When ordered Sn<sub>0.5</sub>Si<sub>0.5</sub>O<sub>2</sub> (space group Pmma) is calculated with PBE0@PBE, the theoretical E<sub>g</sub> is 5.01 eV. We ran PET-OMat-S (machine-learned potential) on CrMnNi2As2 (space group P-62m) and found that its volume per atom is 13.3 Å³ per atom.